Computed values

Q: What does PET-MAD-S 1.6 (machine-learned potential) give for TiSi3O8 (space group C222)?
A: The mixing enthalpy with respect to I41/amd TiO₂ and I41/amd SiO₂ is 58.10 meV per atom.